Simulation summary

Compound & System & Functional & Remark & Estimated outward kinetic energy E$_{k}$ retained by TiO after ejection by a recoil of 13.12 eV [eV] & Estimated outward kinetic energy E$_{k}$ retained by TiO after ejection by a recoil of 14.3 eV [eV] & Estimated outward kinetic energy E$_{k}$ retained by TiO after ejection by a recoil of 16.98 eV [eV] \\
\hline
initially bare TiN(100), then modified (N replaced by 2 O: 8.4 per nm²) & recoil ejection of TiO from the surface, kick along the outward normal to the group TiO as a whole with ligands that it shared with its neighbours, which has 1 Ti-N, 3 Ti-O and 2 O-Ti bonds to the surface and whose Ti lies 2.55 Å below the highest atom, 0.71 nm² cell at 0 K & r²SCAN molecular dynamics & not checked against measurements & 1.27 & 2.45 & 5.22 \\